Calculated properties

## adsorbed Ta monomer on Au(111) stretched biaxially by 3%
r2SCAN+rVV10 results
remark: not checked against measurements; a lower site may have been missed; the adatom is metastable, as it's lower once it enters or rearranges the surface
exchange-mechanism migration barrier of the adatom at the surface: 0.015 eV

## isolated Cu adatom on Ta(110) with 25% Mg in the top layer
DFT (PBEsol) results
remark: not checked against measurements; the added element's arrangement is assumed
exchange-mechanism migration barrier of the adatom at the surface: 1.027 eV

## isolated W adatom on Al(111) with 25% Cu in the top layer
DFT (PBEsol) results
remark: not checked against measurements; a lower site may have been missed; the adatom is metastable, as it's lower once it enters or rearranges the surface; it may sink or react before it hops; the added element's arrangement is assumed
exchange-mechanism migration barrier of the adatom at the surface: 0.072 eV